{"formula": "Sr2Pb2BiAs2Cl3", "sg": "Cm", "xc": "LDA", "remark": "doubtful: it includes the strain energy of another functional's geometry", "enthalpy of mixing ΔH_mix from the Cm end members Sr2Pb2As3Cl3 and Sr2Pb2Bi3Cl3 [meV per atom]": -1.554}